Formula, Space group, Theory, Calculated energy gap [eV], measured
TaGeSi, P4/mmm, DFT-PBEsol, 0.00, "TaGeSi (phase not stated): band gap 0 eV (metallic, no gap)"